Simulation summary

N3 Nb1 Ti2 (Cmcm) | PBEsol | density of electronic states g(E) within roughly 0.4 eV on either side of the Fermi level: 0.403 states/eV per atom | energy relative to the ordered I4/mmm structure: -7.396 meV/atom